| compound | symmetry | case | functional | remark | result |
|---|---|---|---|---|---|
| monoclinic ZrO2 | P21/c | applied [010]–[100] shear of +3% | DFT (r2SCAN) | - | energy relative to the unstrained cell 4.355 meV/atom; shear stress 3.921 GPa |
| rhombohedral Co2 Fe2 Mn3 | R3m | (0001)-plane biaxial strain: +1% | SevenNet-0 (machine-learned potential) | - | energy relative to the unstrained cell 2.834 meV/atom; mean in-plane stress, positive in tension 4.053 GPa |
| monoclinic Ga4 In2 S3 Te3 | Cm | applied [010]–[001] shear of +2.25% | r2SCAN+D3(BJ) | - | energy relative to the unstrained cell 0.464 meV/atom; shear stress 0.243 GPa |
| Al2Ga2S5Se | C2 | +1.5% biaxial strain in the (001) plane, other dimensions held | DFT (r2SCAN) | doubtful: two programs disagree under PBEsol | energy relative to the unstrained cell 5.766 meV/atom |
| hexagonal Al1 Ni3 U2 | P63/mmc | ε_[11-20] = +2.4%, uniaxial | DFT (r2SCAN) | doubtful | energy relative to the unstrained cell 3.793 meV/atom; uniaxial stress, positive in tension 3.269 GPa |
| orthorhombic BaTiO3 | - | applied [010]–[100] shear of +3% | rigid-ion Morse (force field) | doubtful | energy relative to the unstrained cell 4.703 meV/atom; shear stress 3.918 GPa |
| cubic N1 Ni8 | Fm-3m | ε_[001] = +1%, uniaxial | DFT (PBEsol) | - | energy relative to the unstrained cell 0.537 meV/atom; uniaxial stress, positive in tension 1.698 GPa |
| Mn5Ni | Amm2 | +2% uniaxial strain along [010] | MEAM (force field) | - | energy relative to the unstrained cell 1.880 meV/atom; uniaxial stress, positive in tension 2.373 GPa |
| layered perovskite Sr2MoO4 | I4/mmm | applied [110]–[001] shear of +3.6% | MACE-MPA-0 (machine-learned potential) | - | energy relative to the unstrained cell 2.758 meV/atom; shear stress 1.665 GPa |
| wurtzite InN | - | (0001)-plane biaxial strain: +2.25% | PET-OMat-S (machine-learned potential) | - | energy relative to the unstrained cell 11.18 meV/atom; mean in-plane stress, positive in tension 4.910 GPa |
| tetragonal As7 In8 Sb1 | P-4m2 | (001)-plane biaxial strain: +1.2% | SevenNet-0 (machine-learned potential) | - | energy relative to the unstrained cell 1.429 meV/atom; mean in-plane stress, positive in tension 0.617 GPa |
| K2NiH4 | I4/mmm | +0.75% shear strain between [001] and [100] | PET-MAD-S 1.6 (machine-learned potential) | - | energy relative to the unstrained cell 0.009 meV/atom; shear stress 0.046 GPa |